r2SCAN shifted to the HSE06 gap run on Ag₂Hf(PO₄)₂ in P3̄, trigonal finished: onset of direct absorption at 1 per μm = 5.21 eV, calculated onset above band gap = 0.47 eV, onset of direct absorption at 10 per μm = 6.37 eV, direct absorption at 589 nm = 0.00 per μm, efficiency of an ideal solar cell 0.5 μm thick by direct absorption = 0.0 %